Simulation summary

1. rhombohedral ordered Hg₀.₅Zn₀.₅Se₀.₅Te₀.₅ (11-20) surface [R3m, #160], 8.5 Å slab: DFT-PBE ionization energy 5.11 eV
2. Co2P [Pnma], (001) surface, 13.1 Å film: PBE+rVV10L density of states within about 0.2 eV of the Fermi energy 1.197 states/eV per atom
3. orthorhombic Cs₂Se₃ (100) surface [Cmc2₁, #36], 4.1 Å slab: PBE0@PBE calculated smallest direct gap 3.173 eV
4. monoclinic ordered Hf₁.₅Zr₀.₅CN [Pm, #6], neutral vacant N site (Va_N) (next to 5 Hf and 1 Zr), 32-atom simulation cell: DFT (LDA) density of states within about 0.4 eV of the Fermi energy 0.234 states/eV per atom
5. tetragonal ordered InAs₀.₄Sb₀.₆ (100) surface [I-4m2, #119], 6.9 Å slab: DFT-PBE surface energy per unit area 0.40 J/m²
6. monoclinic ordered In₀.₂Ga₀.₆Al₀.₂As [Cm, #8], neutral vacant Ga site (Va_Ga) (site 3 of 3), 30-atom simulation cell: DFT (r2SCAN) (remark: doubtful: the moment doesn't fit the electron count, so bands are partly filled on this k-mesh) cell spin magnetic moment 1.578 μB, maximum site-projected spin moment 0.186 μB
7. tetragonal LaAlGe (110) surface [I4₁md, #109], 7.7 Å slab: DFT (LDA) electron work function 3.73 eV
8. tetragonal LaAl₄ (100) surface [I4/mmm, #139], 8.7 Å slab: PET-MAD-S 1.6 (machine-learned potential) surface energy per unit area 1.03 J/m²
9. HfTi2N3 [P-3m1], Sn substituting for Hf, 1 in 4: DFT-PBE cell parameter a 3.112 Å, c 7.530 Å, avg. dopant–NN distance (6 neighbors) 2.236 Å, relative change in mean atomic volume 1.758 %
10. hexagonal Li₂AgP (0001) surface [P6₃/mmc, #194], 15.3 Å slab: DFT-PBEsol surface energy per unit area 0.54 J/m²
11. orthorhombic TaW (010) surface [Imma, #74], 6.8 Å slab: DFT-PBE density of states within about 0.2 eV of the Fermi energy 0.970 states/eV per atom
12. rhombohedral BiSbI₆ [R3, #146], freestanding sheet, thickness of 3 layers: HSE06@PBE calculated smallest direct gap 2.788 eV
13. hcp Ni (0001) surface, 10.0 Å slab: DFT-PBEsol electron work function 5.23 eV [measured: Ni (Fm-3m): work function 5.15 eV (clean metal electrode)]
14. 1T-RhTe2 [P-3m1], (10-10) surface, 16.9 Å film: DFT-PBEsol electron work function 4.63 eV
15. tetragonal RbCu₄S₃ [P4/mmm, #123]: DFT-PBEsol (remark: doubtful) density of states within about 0.4 eV of the Fermi energy 0.413 states/eV per atom
16. orthorhombic ordered In₀.₆Ga₀.₄As (100) surface [Imm2, #44], 8.4 Å slab: DFT (r2SCAN) CBM depth below vacuum 3.85 eV
17. cubic TaAg₄W₃ [Im-3m, #229]: PET-OMat-S (machine-learned potential) (remark: doubtful: the cell and its end members may not have kept one structure) ΔH_mix relative to Ta₅W₃ (Im-3m) and Ag₅W₃ (Im-3m) 213.1 meV atom⁻¹
18. SrZn5 [P6/mmm]: DFT-PBEsol density 6.463 g/cm³, average distance from each atom to its closest neighbor 2.698 Å, cell parameter a 5.424 Å, c 4.180 Å, average distance between Zn and its 6 nearest neighbours 2.632 Å [measured: a = 5.549, c = 4.283 Å (D2d)]
19. cubic ordered Sr₀.₇₅Ca₀.₂₅Pb₃ [Im-3m, #229]: DFT-PBE E_form -0.36 eV atom⁻¹
20. orthorhombic SrCuO₂ (001) surface, 6.0 Å slab: DFT-PBE surface energy per unit area 0.89 J/m²
21. MgCdZnO3 [P21/m], neutral Zn-on-Mg antisite, 24-atom cell, from the pure elements: WC (remark: doubtful: it includes the strain energy of another functional's geometry) E_form 2.65 eV
22. pseudobrookite MgTi₂O₅ (001) surface, 15.0 Å slab: PBEsol+U ionization energy 5.80 eV
23. Pt3Se2Te4 [Cm], (010) surface, 4.0 Å film: DFT-PBE surface energy per unit area 0.34 J/m²
24. orthorhombic ordered AlAs₀.₅Sb₀.₅ [Pmn2₁, #31]: DFT-PBE polycrystalline transverse sound velocity 2.935 km/s, θD^el 324.7 K
25. hexagonal ordered InGa₀.₅Al₀.₅O₃ [P-6m2, #187], neutral Ga on the In site (Ga_In), 30-atom supercell, referenced to the pure elements: PBE+D3(BJ) (remark: doubtful: it includes the strain energy of another functional's geometry) E_form -0.72 eV
26. orthorhombic ordered Ba₀.₅Ca₀.₅TiO₃ [Amm2, #38], Cs atom occupying a Ba lattice site (Cs_Ba), on 1 of 4 sublattice sites: DFT-PBEsol (remark: doubtful: the moment doesn't fit the electron count, so bands are partly filled on this k-mesh) cell spin magnetic moment 0.584 μB, maximum site-projected spin moment 0.035 μB
27. orthorhombic CoNiAs₂ (010) surface [Pnnm, #58], 12.5 Å slab: DFT (r2SCAN) (remark: doubtful: it includes the strain energy of another functional's geometry) surface energy per unit area 1.02 J/m²
28. monoclinic Al₃B₅N₈ [Cm, #8], neutral vacant B site (Va_B) (site 4 of 5), 32-atom simulation cell: r2SCAN+D4 cell spin magnetic moment 3 μB, maximum site-projected spin moment 0.524 μB
29. tetragonal ordered Sr₀.₅Ca₀.₅Te (110) surface [P4/mmm, #123], 9.7 Å slab: DFT (LDA) ionization energy 4.76 eV
30. orthorhombic ordered Hf₀.₂Zr₀.₈N (010) surface [Immm, #71], 6.8 Å slab: PET-OMAD-S (machine-learned potential) surface energy per unit area 1.42 J/m²
31. tetragonal NiCuAl [I4mm, #107], In atom occupying an Al lattice site (In_Al), on 1 of 9 sublattice sites: DFT-PBEsol cell parameter a 2.945 Å, c 8.288 Å, avg. dopant–NN distance (14 neighbors) 2.708 Å, relative change in mean atomic volume 2.268 %
32. ordered Mo₀.₅W₀.₅Se₂, Cr atom occupying a W lattice site (Cr_W) in a sheet, 25% Cr doping: DFT-PBE (remark: doubtful) ionization energy 5.13 eV